compound, system, functional, remark, result
Ru(0001) (clean surface), "reaction C2H5S* → C2H4 + SH* at a full inhibitor layer of diethyl disulfide (bound by Et2S2 → 2 C2H5S*; 2.5 per nm²), A = 1.57 nm² per cell", rev-vdW-DF2//r2SCAN+rVV10, r2SCAN+rVV10 missed its lab check on layers' densities and losses; a higher saddle may lie on the way; the saddle may be that of another motion, activation barrier 1.50 eV
"methylated amorphous SiO2 (a model of SiOCH), with 2.8 Si-CH3 and 1.4 OH per nm², carrying the product of O-H* + Mo(cht)(CO)3 → O-Mo(CO)3(cht·H)*", "reaction Mo(CO)3(cht·H)* + H2 → Mo(CO)2(cht·H)(H2)* + CO, A = 1.45 nm² per cell", HSE06-D3(BJ)//r2SCAN+rVV10, not checked against measurements; an unconfirmed saddle; one patch of a glass that a learned potential made; the ligand could probably leave far faster unaided; the precursor's own reaction is doubtful; the slab may have a lower form, surface reaction barrier starting from the adsorbed state 0.81 eV; transition-state energy relative to the separated reactants 0.72 eV
"wz-CoO(0001) with 5.7 bridging OH nm⁻², as a model of the native oxide on cobalt", "reaction C6H11* + H2O → C6H12O + H* at a full inhibitor layer of 3-hexyne (bound by hexyne + H* → C6H11*; 2.8 per nm²), A = 1.40 nm² per cell", optB88-vdW//r2SCAN+rVV10, r2SCAN+rVV10 missed its lab check on layers' densities and losses; a higher saddle may lie on the way; a lower path may exist; includes a rearrangement of the surface; this method nearly closes the oxide's gap, surface reaction barrier starting from the adsorbed state 2.04 eV
amorphous Al2O3 with 7.2 OH per nm², "reaction [C6H5N]H* + MoO2(acac)2 → [C6H5N]MoO2(acac)* + Hacac (MoO2(acac)2 = bis(acetylacetonato)dioxomolybdenum) at a full inhibitor layer of aniline (bound by aniline + OH* → C6H6N* + H2O; 4.5 per nm²), 1.11 nm² cell", HSE06-D3(BJ)//r2SCAN+rVV10, "not checked against measurements; crowded by its periodic images; from a constrained structure, not a true saddle; one patch of a glass that a learned potential made; the slab has a lower form", surface reaction barrier starting from the adsorbed state 4.80 eV
"Cu(100), with half a layer of Cl in fourfold hollows (c(2×2))", "reaction RuO4 → RuO3(Cl)* + O* (insertion of its Ru=O into the surface's bond to Cl, with what it took from the surface in brackets, in which further bonds part too), 1.01 nm² cell", RPBE//r2SCAN+rVV10, r2SCAN+rVV10 missed its lab check on barriers; a higher saddle may lie on the way; the saddle may be that of another motion, surface reaction barrier starting from the adsorbed state 2.72 eV; transition-state energy relative to the separated reactants 2.93 eV
"amorphous WO3 with 4.1 OH per nm² (a model of tungsten's native oxide), carrying the product of O-H* + RuCpEt(CO)2 → O-Ru(C5H5)(CO)2* + C2H6", "reaction Ru(C5H5)(CO)2* + H2 → RuH(CO)2* + CpH, A = 1.46 nm² per cell", optB88-vdW//r2SCAN+rVV10, not checked against measurements; a lower path may exist; one patch of a glass that a learned potential made; the precursor's own reaction is doubtful, surface reaction barrier starting from the adsorbed state 1.82 eV; transition-state energy relative to the separated reactants 1.70 eV
copper native-oxide model Cu₂O(100) (5.6 bridging OH nm⁻²) with the O-WCl₄* formed by O-H* + WCl₅ → O-WCl₄* + HCl, "reaction WCl4* + H2 → WHCl3* + HCl, A = 1.43 nm² per cell", r2SCAN+rVV10, not checked against measurements, "surface reaction barrier starting from the adsorbed state 1.05 eV; transition-state energy relative to the separated reactants 0.97 eV; reaction energy before product desorption, relative to the separated reactants 0.83 eV; reaction energy from the separated reactants to the separated products 1.28 eV; energy cost of desorbing the volatile by-product 0.45 eV"
bare Mo(110), "reaction CH3O3S* → CH3* + O3S* at a full inhibitor layer of methanesulfonic acid (bound by MeSO3H → CH3SO3* + ½ H2; 5.9 per nm²), 1.54 nm² cell", RPBE//r2SCAN+rVV10, "r2SCAN+rVV10 missed its lab check on layers' densities and losses; from a constrained structure, not a true saddle; its electronic state is in doubt; other bonds change too; the path was followed in a higher electronic state; the saddle may be that of another motion", activation barrier 1.19 eV
amorphous HfO2 with 6.7 OH per nm², "reaction O-H* + Mo(NtBu)2(NMe2)2 → O-Mo(NtBu)2(NMe2)* + HNMe2 (Mo(NtBu)2(NMe2)2 = bis(tert-butylimido)bis(dimethylamido)molybdenum), 2.39 nm² cell", ωB97M-V//r2SCAN+rVV10, r2SCAN+rVV10 missed its lab check on barriers; one patch of a glass that a learned potential made, surface reaction barrier starting from the adsorbed state 0.40 eV; transition-state energy relative to the separated reactants -1.47 eV
a-Si₃N₄ slab terminated by NH₂ (4.3 nm⁻²) and NH (4.3 nm⁻²), "reaction N-H* + Si(NCO)4 → N-Si(NCO)3* + HNCO, A = 1.16 nm² per cell", rev-vdW-DF2//r2SCAN+rVV10, r2SCAN+rVV10 missed its lab check on barriers; its edge-sharing tetrahedra may be unusually reactive; one patch of a glass that a learned potential made; the slab has a lower form, surface reaction barrier starting from the adsorbed state 0.42 eV; transition-state energy relative to the separated reactants -0.40 eV
H-terminated 4H-SiC(0001) (one H per surface Si atom), "reaction Si-H* + MoCl5 → Si-Cl* + MoHCl4, A = 0.98 nm² per cell", HSE06-D3(BJ)//r2SCAN+rVV10, r2SCAN+rVV10 missed its lab check on barriers; on the hexagonally stacked one of this polytype's two terraces, surface reaction barrier starting from the adsorbed state 1.29 eV; transition-state energy relative to the separated reactants 0.72 eV
W(110) (clean surface), "reaction C6H6N* + H2 → aniline + H* at a full inhibitor layer of aniline (bound by aniline → C6H6N* + ½ H2; 2.7 per nm²), A = 1.48 nm² per cell", RPBE//r2SCAN+rVV10, r2SCAN+rVV10 missed its lab check on layers' densities and losses, "surface reaction barrier starting from the adsorbed state 0.96 eV; transition-state energy relative to the separated reactants 0.99 eV; largest barrier from a minimum on the path itself 1.93 eV; reaction energy before product desorption, relative to the separated reactants -0.01 eV; reaction energy from the separated reactants to the separated products -0.16 eV; energy cost of desorbing the volatile by-product -0.15 eV"
"amorphous MoO3 with 4.1 OH per nm² (a model of molybdenum's native oxide), carrying the product of O-H* + Ru(acac)2(CO)2 → O-Ru(acac)(CO)2* + Hacac", "reaction Ru(acac)(CO)2* + H2 → RuH(CO)2* + Hacac, 1.46 nm² cell", HSE06-D3(BJ)//r2SCAN+rVV10, not checked against measurements; a lower path may exist; one patch of a glass that a learned potential made; the precursor's own reaction is doubtful, surface reaction barrier starting from the adsorbed state 1.87 eV; transition-state energy relative to the separated reactants 1.82 eV
Si₀.₅Ge₀.₅(100)(2×1) at 1 ML H coverage (one H on each dimer atom), "reaction Si-H* + GeCl4 → Si-GeCl3* + HCl, A = 1.22 nm² per cell", r2SCAN+rVV10, this method missed its lab check on barriers; one random arrangement of the alloy; other bonds change too, surface reaction barrier starting from the adsorbed state 1.61 eV; transition-state energy relative to the separated reactants 1.25 eV
"hydroxylated monoclinic ZrO2(-111), with 4.5 bridging OH per nm², carrying the product of O-H* + Mo(MeCp)(CO)2(NO) → O-Mo(CO)2(NO)* + MeCpH", "reaction Mo(CO)2(NO)* + H2 → Mo(CO)(NO)(H2)* + CO (with further changes of bonds, with the co-reactant's H-H bond parted), A = 1.33 nm² per cell", optB88-vdW//r2SCAN+rVV10, not checked against measurements; the reference surface relaxed to a lower form, "surface reaction barrier starting from the adsorbed state 1.08 eV; transition-state energy relative to the separated reactants 1.00 eV; reaction energy before product desorption, relative to the separated reactants 0.93 eV"
"a-Ta₂O₅ (4.7 OH nm⁻²) holding the O-Ru(C₅H₅)* left by the reaction of bis(cyclopentadienyl)ruthenium with O-H*, which releases cyclopentadiene", "reaction Ru(C5H5)* + H2 → RuH(C5H5)* + H* (with that H on an atom that held the fragment), A = 1.27 nm² per cell", HSE06-D3(BJ)//r2SCAN+rVV10, not checked against measurements; a bond of the adsorbed molecule is much longer than in the gas; one patch of a glass that a learned potential made; the adsorbed and transition states count from slightly different forms of the surface; the slab has a lower form, surface reaction barrier starting from the adsorbed state 1.24 eV
bare TiN(100), "reaction [C4H7O2]* + Ru(tmm)(CO)3 → [C4H7O2]Ru(tmm)(CO)2* + CO (Ru(tmm)(CO)3 = tricarbonyl(trimethylenemethane)ruthenium) at a full inhibitor layer of butanoic acid (bound by nPrCOOH → C4H7O2* + ½ H2; 5.6 per nm²), 1.78 nm² cell", rev-vdW-DF2//r2SCAN+rVV10, "not checked against measurements; from a constrained structure, not a true saddle; its electronic state is in doubt", surface reaction barrier starting from the adsorbed state 7.69 eV
"a-TiO₂ (4.1 OH nm⁻²) holding the O-Ru(C₅H₅)* left by the reaction of bis(cyclopentadienyl)ruthenium with O-H*, which releases cyclopentadiene", "reaction Ru(C5H5)* + H2 → RuH* + CpH, A = 1.46 nm² per cell", optB88-vdW//r2SCAN+rVV10, not checked against measurements; a higher saddle may lie on the way; includes a rearrangement of the surface; one patch of a glass that a learned potential made; the adsorbed and transition states count from slightly different forms of the surface; the reference surface relaxed to a lower form, surface reaction barrier starting from the adsorbed state 1.26 eV
"Si(100)-(2×1), with one NH2 and one H on each dimer, and every NH2 on the same side of the row", "reaction Si-H* + MoOCl4 → Si-MoOCl3* + HCl, 1.18 nm² cell", HSE06-D3(BJ)//r2SCAN+rVV10, r2SCAN+rVV10 missed its lab check on barriers; an electron probably moves on adsorption, surface reaction barrier starting from the adsorbed state 1.07 eV
bare C54-TiSi2(001), "reaction C4H7O* + H2O → butanal + OH* at a full inhibitor layer of butanal (bound by butanal → C4H7O* + H*; 3.8 per nm²), 1.57 nm² cell", r2SCAN+rVV10, this method missed its lab check on layers' densities and losses; the saddle covers only part of the step; the slab has a lower form, surface reaction barrier starting from the adsorbed state 0.16 eV; transition-state energy relative to the separated reactants -0.36 eV
"AlN(0001), with NH2 on three in four of the top Al atoms and NH3 on the rest, carrying the product of Mo(C6H6)2 → Mo(C6H6)* + C6H6", "reaction Mo(C6H6)* + H2 → Mo(H2)* + C6H6 (with the co-reactant's H-H bond parted), A = 1.00 nm² per cell", HSE06-D3(BJ)//r2SCAN+rVV10, "not checked against measurements; a lower path may exist; from a constrained structure, not a true saddle; its electronic state is in doubt; the polar slab has an unscreened field; the precursor's own reaction is doubtful", surface reaction barrier starting from the adsorbed state 0.96 eV; transition-state energy relative to the separated reactants 0.89 eV
Co(0001) (clean surface), "reaction CoCp2 → Co(C5H5)* + C5H5* (CoCp2 = bis(cyclopentadienyl)cobalt) at a full inhibitor layer of butanethiol (bound by BuSH → C4H9S* + ½ H2; 6.1 per nm²), A = 1.47 nm² per cell", optB88-vdW//r2SCAN+rVV10, "not checked against measurements; a surface atom is drawn up, over an unknown barrier; from a constrained structure, not a true saddle; its electronic state is in doubt", surface reaction barrier starting from the adsorbed state 4.60 eV
OH-terminated amorphous InGaZnO₄ (6.9 OH nm⁻²), "reaction MoF6 → MoF5* + F* (with one of the surface's O pulled off it and onto the Mo), A = 1.16 nm² per cell", optB88-vdW//r2SCAN+rVV10, "r2SCAN+rVV10 missed its lab check on barriers; a lower, reacted state exists; an approximate top, which may be no true saddle; includes a rearrangement of the surface; one patch of a glass that a learned potential made; other bonds change too; the saddle covers only part of the step; the saddle may be that of another motion; the slab has a lower form", surface reaction barrier starting from the adsorbed state 0.08 eV
hydroxylated wz-ZnO(0001) slab with a bridging OH surface density of 5.6 nm⁻², "reaction Ru(dmbd)(CO)3 → RuC9H10O3* (in which the surface's O-H bond parts; Ru(dmbd)(CO)3 = tricarbonyl(2,3-dimethylbutadiene)ruthenium), A = 1.08 nm² per cell", HSE06-D3(BJ)//r2SCAN+rVV10, "r2SCAN+rVV10 missed its lab check on barriers; a lower, reacted state exists; the polar slab has an unscreened field", surface reaction barrier starting from the adsorbed state 0.63 eV
Rh(111) (clean surface), "reaction MoF6 → MoF5* + F*, A = 0.99 nm² per cell", r2SCAN+rVV10, this method missed its lab check on barriers; r2SCAN+rVV10's magnetism here may be an artefact, surface reaction barrier starting from the adsorbed state 0.32 eV; transition-state energy relative to the separated reactants -1.26 eV